At the rSCAN level, ZrTiSi2O8 in Pm (remark: doubtful) shows an average electron effective mass of 2.75 m_0.

At the r²SCAN level, GeN8Si5 in Pm, #6 shows an average electron effective mass of 0.44 m_0.

At the r²SCAN level, CdIn4O8Zn in F-43m, #216 shows an average electron effective mass of 0.20 m_0.

According to PBE+D3(BJ), Ga3In3Se4Te2 in Cm, #8 has an average electron effective mass of 0.08 m_0.